Computed values

orthorhombic SnSi2 in Pmna was studied in PBEsol, where its density of states within about 0.4 eV of the Fermi level equals 0.139 states/eV per atom.